First-principles data

r2SCAN+D3(BJ) gives Al3Se2S [No. 156] an atomic volume of 23.7 Å³/atom. PBEsol gives BaPdSe3 [P63/mmc] an atomic volume of 24.6 Å³/atom. HSE06 gives InGaPAs [Pmm2] (+1.6% biaxial strain in the (001) plane) an atomic volume of 24.6 Å³/atom. r2SCAN predicts that Zr3ReAl3Si2 [No. 189] (+1% uniaxial strain along [0001]) has an atomic volume of 17.3 Å³/atom.